{"compound": "SrFe2O4", "space_group": "P2_1/c", "method": "HSE06 hybrid DFT", "computed direct gap E_g^dir [eV]": 4.38, "computed E_g^SOC [eV]": 4.32}
{"compound": "K2NaAgAl4S8", "space_group": "P2_1/c", "method": "HSE06 hybrid DFT", "computed direct gap E_g^dir [eV]": 3.87}
{"compound": "LiBa4CeCd4P7", "space_group": "R3m", "method": "r2SCAN meta-GGA", "computed direct gap E_g^dir [eV]": 0.58}
{"compound": "InAlO3", "space_group": "C2/m", "method": "HSE06 hybrid DFT", "computed direct gap E_g^dir [eV]": 4.45, "computed E_g^SOC [eV]": 4.31}
{"compound": "La4O4(SeO3)Se", "space_group": "P-1", "method": "HSE06 hybrid DFT", "computed direct gap E_g^dir [eV]": 3.87}
{"compound": "PbNb2O6", "space_group": "P-31c", "method": "HSE06 hybrid DFT", "computed direct gap E_g^dir [eV]": 4.12}
{"compound": "Hg6GeTe4S4", "space_group": "F-43m", "method": "HSE06 hybrid DFT", "computed direct gap E_g^dir [eV]": 0.43}
{"compound": "Cu2ZnSnSeS3", "space_group": "P1", "method": "HSE06 hybrid DFT", "computed direct gap E_g^dir [eV]": 1.29, "computed E_g^SOC [eV]": 1.28, "crystallographic density D_x [g/cc]": 4.81, "energy relative to competing phases [meV atom⁻¹]": 4}
{"compound": "Mg3Ga3N5", "space_group": "P2_1/c", "method": "HSE06 hybrid DFT", "computed direct gap E_g^dir [eV]": 2.41, "computed E_g^SOC [eV]": 2.41, "crystallographic density D_x [g/cc]": 4.50, "energy relative to competing phases [meV atom⁻¹]": 29}
{"compound": "Cd2Hf7O16", "space_group": "R-3", "method": "HSE06 hybrid DFT", "computed direct gap E_g^dir [eV]": 4.39, "computed E_g^SOC [eV]": 4.35}
{"compound": "NaInSb4", "space_group": "F222", "method": "HSE06 hybrid DFT", "computed direct gap E_g^dir [eV]": 1.54}
{"compound": "Na2SbAsSe4", "space_group": "P-1", "method": "HSE06 hybrid DFT", "computed direct gap E_g^dir [eV]": 1.35}
{"compound": "MgIn2GeP4", "space_group": "I-42m", "method": "HSE06 hybrid DFT", "computed direct gap E_g^dir [eV]": 2.07, "computed E_g^SOC [eV]": 2.03, "crystallographic density D_x [g/cc]": 3.92, "energy relative to competing phases [meV atom⁻¹]": 8}
{"compound": "K2Ge2Se3", "space_group": "C2/m", "method": "HSE06 hybrid DFT", "computed direct gap E_g^dir [eV]": 1.18, "computed E_g^SOC [eV]": 0.84}
{"compound": "NdPO4", "space_group": "I41/amd", "method": "HSE06 hybrid DFT", "remark": "4f levels left out", "computed direct gap E_g^dir [eV]": 7.50}
{"compound": "AgMg2ScSe4", "space_group": "Cmmm", "method": "HSE06 hybrid DFT", "computed direct gap E_g^dir [eV]": 2.43}